Simulation summary

Task: estimate the r²SCAN result for the (001) surface of VMo4 [C2/m] (5.3 Å film).
Answer: average nearest-neighbour interatomic distance 2.473 angstrom, z_max − z_min of the slab's atomic positions 4.178 angstrom and minimum atomic pair distance r_min 2.410 angstrom

Task: estimate the r²SCAN result for Cd on the Ga site in chalcopyrite AGS (1 of 8 replaced).
Answer: unit-cell edge length a 5.758 angstrom, lattice parameter c 10.54 angstrom, ⟨d⟩ from the doped site to its 4 NNs 2.505 angstrom and relative change in mean atomic volume 1.525 %

Task: estimate the r²SCAN result for a neutral Sn vacancy in Cu2SnS2Se [Cm] (36-atom cell).
Answer: calculated HOMO-LUMO gap 0.000 eV

Task: estimate the HSE06 result for a (100) slab of perovskite-type cadmium metagermanate (10.6 Å thick film).
Answer: calculated Eg 2.74 eV